With r2SCAN, we obtain for Mo3Cu (Pm-3n) (on the lattice of Mo3Pt) a calculated electronic band gap of 0.00 eV.
Calculations on Ca6SnSiO2 (P4/mmm) (-1.2% biaxial strain in the (110) plane) with r²SCANh yield a calculated electronic band gap of 0.43 eV.
With LC-ωPBE, we obtain for C2HCl5 (Pnma) (at 2 GPa) a calculated electronic band gap of 12.21 eV.
Calculations on LiSn2Cl5 (P1) (+3% biaxial strain in the (001) plane) with r2SCAN yield a calculated electronic band gap of 2.68 eV.
With HSE06, we obtain for Pb4GeS2Se3 (R-3m) (-1.5% biaxial strain in the (11-20) plane, other dimensions held) a calculated electronic band gap of 0.48 eV.
Calculations on In4GaAs4Sb (R3m) with HSE06 yield a calculated electronic band gap of 0.31 eV.
With r²SCAN+SOC, we obtain for La4GeSi3 (Pmm2) (+1.5% biaxial strain in the (001) plane, other dimensions held) a calculated electronic band gap of 0.00 eV.
Calculations on L10 TiRh with HSE12s yield a calculated electronic band gap of 0.00 eV. Experimentally, TiRh (phase not stated) has a band gap of 0 eV (a metal, no gap).